Computed values

At the r2SCAN+rVV10//rev-vdW-DF2 level, the reaction SiI<sub>2</sub>CH<sub>2</sub>CHCH<sub>2</sub>* → CH<sub>2</sub>CHCH<sub>2</sub>* + SiI<sub>2</sub>* on Ni-terminated δ-Ni<sub>2</sub>Si(100) (axes b < a < c) (remark: the same calculation in rev-vdW-DF2 missed its lab check) shows an activation barrier from the adsorbed reactant of 0.98 eV. At the r2SCAN+rVV10 level, tetragonal P42/nmc HfO<sub>2</sub> with Lu and Nb substituting 12.5% and 12.5% of the cations, respectively (cell and ions relaxed to zero stress, single Hf<sub>24</sub>Lu<sub>4</sub>Nb<sub>4</sub>O<sub>64</sub> SQS cell) shows a mean Bader charge of Lu of 2.24 e, a mean Bader charge of Hf of 2.74 e, a mean Bader charge of Nb of 2.84 e and a mean Bader charge of O of -1.34 e. According to ωB97X-D3(BJ), gaseous SbF⁺ (doublet, cation of: antimony monofluoride) has a Hirshfeld charge on the Sb atom of 1.13 e, a Hirshfeld charge on the F atom of -0.13 e, a Hirshfeld spin population on the Sb atom of 0.94 and a Hirshfeld spin population on the F atom of 0.06. According to HSE06 on r2SCAN geometries, a Zn atom (with a share of the trapped electrons; neighbours O at 2.08, 2.10, 2.14 and 2.20 Å; nearest metal Zn at 2.52 Å; 4.44 Å from the defect) at interstitial H (charge -1; as a hydroxyl; nearest metals Ga at 2.4 Å, Zn at 2.5 Å, Zn at 2.5 Å, Zn at 2.6 Å and Zn at 3.0 Å) in amorphous ternary oxide containing gallium and zinc in a mole ratio of 1 to 2 (remark: such values missed their lab check; a learned potential made the glass; it may ionize in a larger cell; metals trap two of the electrons, and in HSE06 such forms are almost never as stable as charge +1) has a quadrupole coupling C_Q of ⁶⁷Zn of 18.1 MHz and a field-gradient asymmetry η of 0.53. At the r2SCAN ΔSCF level, an O atom (neighbours Ga at 1.82 Å (which has 4 O), Ga at 1.83 Å (4 O); 3.11 Å from the defect) at an O vacancy (charge 0; the missing O was bonded to 2 In, 1 Ga and 1 Zn; nearest metals Ga at 2.0 Å, Zn at 2.5 Å, In at 2.6 Å, In at 2.9 Å and Zn at 3.3 Å) in low-density a-InGaZnO<sub>4</sub> model with ρ = 4.75 g·cm⁻³ (remark: not checked against measurements; a learned potential made the glass) shows a core-level O 1s binding-energy shift (relative to its element's mean in the defect-free film) of -0.45 eV. At the r2SCAN+rVV10//rev-vdW-DF2 level, Nb<sub>2</sub>I<sub>10</sub>(s) (molecular crystal, SG P-1, 1 f.u./primitive cell) (remark: the same calculation in rev-vdW-DF2 missed its lab check on differences between like compounds; melting and decomposition are ignored; the crystal's vibrations may need more k-points) shows a log10 of the vapor pressure in Pa (25 °C) of -6.3, a log10 of the vapor pressure in Pa (225 °C) of 2.3, a log10 of the vapor pressure in Pa (275 °C) of 3.5, a log10 of the vapor pressure in Pa (325 °C) of 4.4 and a sublimation temperature at a vapor pressure of 1 Torr of 490 K. According to r2SCAN + T-matrix and Boltzmann transport, Si on B's site in cubic BAs [F-43m] (charge +1, no free-carrier scattering, 1e20 defects/cm³) (remark: this method missed its lab check on dopants that give free carriers) has a lattice thermal conductivity at 200 K of 401 W/(m K), a lattice thermal conductivity at 400 K of 249 W/(m K) and a lattice thermal conductivity at 600 K of 182 W/(m K). According to LAK on r2SCAN geometries, an In atom (neighbours O at 2.13, 2.15, 2.17 and 2.24 Å; H at 1.77 Å; nearest metal In at 3.08 Å; 1.77 Å from the defect) at interstitial H (charge -1; as H on metal; nearest metals In at 1.8 Å, In at 2.5 Å, In at 2.9 Å, Zn at 3.3 Å and Zn at 3.5 Å) in a-In–Ga–Zn–O with cation ratio In:Ga:Zn = 4:1:1 (remark: such values missed their lab check, which had only other elements; a learned potential made the glass; usually not the lowest form at this charge; includes a lasting rearrangement of the glass) has a quadrupole coupling C_Q of ¹¹⁵In of -295 MHz and a field-gradient asymmetry η of 0.89. According to r2SCAN+rVV10, Si substitutional at the S site of freestanding single-layer 2H-MoS<sub>2</sub> (remark: a lower bound, as the guest's own compounds aren't counted; not checked against measurements) has a formation energy when neutral (Mo-rich, with Si from diamond-structure Si) of 2.37 eV and a formation energy when neutral (S-rich, with Si from diamond-structure Si) of 3.76 eV. According to harmonic transition-state theory on r2SCAN+rVV10//rev-vdW-DF2, MoO<sub>2</sub>I<sub>2</sub>* → MoOI<sub>2</sub>* + O* on Mo(110) (remark: the same calculation in rev-vdW-DF2 missed its lab check on barriers; it probably has a faster way to split) has a log10 of the forward rate constant in s⁻¹ (200 °C) of 8.2, a log10 of the forward rate constant in s⁻¹ (300 °C) of 9.0, a log10 of the forward rate constant in s⁻¹ (400 °C) of 9.6, a log10 of the backward rate constant in s⁻¹ (300 °C, per site at unit coverages) of 6.6 and a log10 of the reaction probability per collision from the gas (300 °C) of 0.0. At the HSE06 on r2SCAN+rVV10 geometries level, layered hexagonal Al<sub>0.75</sub>Sc<sub>0.25</sub>N (layers constrained to be planar) co-doped with 2.08% Zn on the cation sublattice and 2.08% O on the anion sublattice (cell and ions relaxed to zero stress, single Al<sub>35</sub>Sc<sub>12</sub>ZnN<sub>47</sub>O SQS cell) (remark: this method missed its lab check) shows a computed band gap (counting any defect levels) of 3.07 eV. At the r2SCAN level, an oxygen divacancy in magnesia (most stable geometry for each charge state) (remark: the supercell may bias an open shell's anisotropy; not checked against measurements) shows a slope of the formation energy with tensile biaxial strain in the (001) plane (charge +1, Fermi level at the valence band top, minimum over orientations) of -73 meV/%, a slope of the formation energy with tensile biaxial strain in the (001) plane (charge +1, Fermi level at the valence band top, maximum over orientations) of -56 meV/%, a slope of the formation energy with tensile strain under uniaxial stress along [110] (charge +1, Fermi level at the valence band top, minimum over orientations) of -34 meV/% and a slope of the formation energy with tensile strain under uniaxial stress along [110] (charge +1, Fermi level at the valence band top, maximum over orientations) of -21 meV/%. According to r2SCAN+rVV10, WF<sub>6</sub> adsorbed on OH-terminated amorphous SiO<sub>2</sub> (4.1 OH nm⁻²) (coverage 0.69 × 10¹⁴ cm⁻², molecular state) (remark: one small patch, and a learned potential made the glass; the surface is metastable, as it has a lower form; at best metastable, as a reacted form is lower in r2SCAN+rVV10) has a net Bader charge on the adsorbate of -0.02 e and a vacuum level shift on adsorption of -0.04 eV. According to LAK on r2SCAN geometries, an O atom (bonded to 2 In and 1 Ga; 3.22 Å from the defect) at an O vacancy (charge +2; the missing O was bonded to 3 In and 1 Zn; nearest metals In at 2.3 Å, In at 2.7 Å, Zn at 2.7 Å, In at 2.8 Å and In at 3.4 Å) in a-In–Ga–Zn–O with cation ratio In:Ga:Zn = 5:1:3 (remark: such values missed their lab check; a learned potential made the glass; includes a lasting rearrangement of the glass) has a quadrupole coupling C_Q of ¹⁷O of 4.55 MHz. At the r2SCAN level, an In atom (bonded to 6 O; 3.87 Å from the defect) (the higher in coupling of 2 such) at an O vacancy holding two H (charge 0; as two H on metals; the missing O was bonded to 2 In and 2 Zn; nearest metals Zn at 2.0 Å, In at 2.1 Å, In at 2.2 Å, Zn at 2.5 Å and Zn at 3.4 Å) in a-In–Ga–Zn–O with cation ratio In:Ga:Zn = 2:1:1 (remark: such values missed their lab check, which had only other elements; a learned potential made the glass) shows a quadrupole coupling C_Q of ¹¹⁵In of 237 MHz and a field-gradient asymmetry η of 0.78. At the r2SCAN-D4//ωB97X-D3(BJ) level, Br⁻ production by DEA to gas-phase AuBr<sub>3</sub> with AuBr<sub>2</sub> as the neutral fragment (remark: not checked against measurements) shows a thermochemical threshold energy at 0 K of -2.37 eV. According to r2SCAN+rVV10 with HSE06 band edges, a Sn dopant on a W site in 2H-tungsten(IV) selenide has a zero phonon line (electron capture at charge 0) of 0.93 eV, a relaxation energy (electron capture at charge 0) of 0.06 eV and an emission width at 300 K (electron capture at charge 0) of 0.13 eV. At the transition-state theory on rev-vdW-DF2//r2SCAN+rVV10 level, the reaction Mo(NtBu)2(NMe2)* + H2 → MoH(NtBu)(NHtBu)(NMe2)* on amorphous Al<sub>2</sub>O<sub>3</sub> substrate (OH density 7.2/nm²) after the Mo(NtBu)2(NMe2)2 precursor chemisorbs on O-H* and loses one amido ligand as dimethylamine to leave O-Mo(NtBu)2(NMe2)* (at a gas pressure of 10 Pa, in a 2.22 nm² simulation cell) (remark: not checked against measurements; one patch of a glass that a learned potential made; the precursor's own reaction is doubtful; the slab has a lower form; with estimated vibrations) shows a log10 of the rate constant of the reaction from the adsorbed state in s⁻¹ (250 °C) of -4.2. At the PBEsol + Landauer transport level, the bcc Mo(110) / fluorite PtAl2(110) junction (listed from the bottom up, matched at 14:4 surface cells, strained by up to 2.5%, each crystal's close-packed rows turned from the last one's by 14°) (remark: the same calculation in r2SCAN missed its lab check on sharp joins of pure metals; an idealized interface) shows a specific resistance of 1.56 fΩ m², a mean electron reflection probability (incident from the lower Mo) of 67.5 %, a mean electron reflection probability (incident from the upper PtAl2) of 56.0 % and a Landauer conductance per area of 0.3953 ×10¹⁵ S/m². According to scalar-relativistic CCSD(T), an isolated pair of neutral Rb and Hf atoms (lowest electronic state found, spin-unrestricted) (remark: unlike r2SCAN's) has a net number of unpaired spins (0.5 Å apart) of 1. According to harmonic transition-state theory on r2SCAN+rVV10//rev-vdW-DF2, the reaction HCN* → CH* + N* on Si-terminated MnP-type RhSi(011) (axes b < a < c) (remark: the same calculation in rev-vdW-DF2 missed its lab check on barriers) has a log10 of the forward rate constant in s⁻¹ (200 °C) of -12.8, a log10 of the forward rate constant in s⁻¹ (300 °C) of -8.3, a log10 of the forward rate constant in s⁻¹ (400 °C) of -5.2, a log10 of the backward rate constant in s⁻¹ (300 °C, per site at unit coverages) of 3.3 and a log10 of the reaction probability per collision from the gas (300 °C) of -15.2. At the rev-vdW-DF2 level, CH<sub>2</sub>C(O)CHC(CH)O* → CH<sub>2</sub>C(O)CHC(C)O* + H* on Co(0001) (remark: this method missed its lab check) shows an activation barrier from the adsorbed reactant of 0.61 eV. According to RPBE on r2SCAN+rVV10 geometries, Zn/1H-MoS<sub>2</sub> monolayer with one upper-face S monovacancy (one Zn atom, no substrate) (remark: the same calculation in r2SCAN+rVV10 missed its lab check) has a binding energy (at its deepest site, against the free atom, positive if bound) of -0.01 eV, an energy relative to the free atom (at the transition state for passing through) of 4.93 eV, an energy relative to an adatom on the pristine sheet (at its deepest site) of -0.14 eV and an energy relative to an adatom on the pristine sheet (at the transition state for passing through) of 4.78 eV. According to rev-vdW-DF2, the band of the Si-H stretch of SiH bonded to three Si (one mode per cell) at the reacting site after the step SbH3(g) → SbH2* + H* (at the two atoms of one dimer (bare Si and bare Si)) on clean Si(001)-(2×1) surface (lateral cell size 2.4 nm²) (remark: the product may have lower forms) has a harmonic wavenumber of 2083 cm-1. At the r2SCAN-D4//PBE0-D3(BJ) level, the gas-phase reaction SiCl3I → SiCl3 + I shows a bond dissociation enthalpy at 298 K of 283.7 kJ/mol. At the ωB97M-V//ωB97X-D3(BJ) level, gaseous MoO(NH2) (name: amidooxomolybdenum) shows a ground-state spin multiplicity of 4. According to PBE0-D3(BJ), gaseous HfH4 has a dipole moment of 0.01 D, a HOMO energy of -8.49 eV, a computed HOMO-LUMO gap of 6.45 eV, a zero-point energy of 59.6 kJ/mol, a standard entropy at 298 K of 239 J/(mol K) and a harmonic wavenumber of the strongest infrared band of 1724 cm-1. At the RPBE level, the bcc Ta grain boundary (symmetric tilt, Σ19, GB plane (116), rotation axis [1-10]) (remark: not checked against measurements) shows a work of separation of 3.68 J/m². According to r2SCAN+rVV10, polar orthorhombic (Pca21) ZrO<sub>2</sub> with Lu on 6.25% of the cation sites and Ta on 6.25% of the cation sites (cell and ions relaxed to zero stress, single Zr<sub>28</sub>Lu<sub>2</sub>Ta<sub>2</sub>O<sub>64</sub> SQS cell) (remark: not checked against measurements) has a mean optical permittivity of 5.05. According to transition-state theory on ωB97M(2)//PBE0-D3(BJ) with Lindemann falloff, the gas-phase reaction BH2OH → BHO + H2 (remark: the same calculation in ωB97M-V missed its lab check on main-group rates) has a log10 of the rate constant in s⁻¹ (300 °C, in 100 Pa of N2) of -9.7. At the HSE06 (partly with r2SCAN force constants) + T-matrix and Boltzmann transport level, an Al dopant on a C site in zincblende carborundum (charge state +3, 2 unpaired electrons, off-site Al resembling a vacancy-interstitial pair, free-carrier scattering neglected) (remark: the same calculation in r2SCAN missed its lab check on dopants that give free carriers; the defect's scattering is probably a little low; leaves out scattering by the defect's spin or reorientation; may not be converged in the phonon mesh; from a small supercell, whose images affect the defect strongly) shows a threshold defect concentration (lowering the lattice thermal conductivity at 300 K by 10%) of 1.6e+18 cm⁻³ and a threshold defect concentration (lowering the lattice thermal conductivity at 300 K by 50%) of 3.1e+19 cm⁻³. At the r2SCAN+rVV10 on r2SCAN geometries level, interstitial Mg in amorphous Si<sub>2</sub>N<sub>2</sub>O (total charge +1, E<sub>F</sub> halfway between the band edges, sample mean over cells with the metal at each cell's lowest-energy site) (remark: not checked against measurements; a learned potential made the glass; the guest binds to a flaw of the glass in some cells; charge or spin leaves the guest in some cells) shows a solution energy (against bulk Mg) of -0.42 eV and a solution energy (against a free Mg atom) of -2.24 eV.